Computed values

| compound | system | functional | remark | molecular adsorption energy, E(surface + molecule) − E(surface) − E(molecule) [eV] |
|---|---|---|---|---|
| amorphous HfO2 with 6.7 OH per nm² | thiophene adsorbed, 1.19 nm² cell | ωB97M-V//r2SCAN+rVV10 | not checked against measurements; one patch of a glass that a learned potential made | -0.86 |